Simulation summary

Formula; Space group; Case; Theory; E_surf [J m-2]
Zr2Ga3; Fdd2, #43; (010) slab, terminated by a half layer of Ga, with Zr beneath; r²SCAN; 1.87